Calculated properties

Crystal  Space group  Method  Mean Cd–neighbor distance (6 nearest neighbors) [Å]
Cd2ZnO3  C2/m  GGA-PBEsol  2.336